Simulation summary

Ag2MgFeF7 weberite, (110) surface plane, top layer half a layer of F, then F and F, from the bulk band edges by DFT-HSE06 -> ionization potential 7.8 eV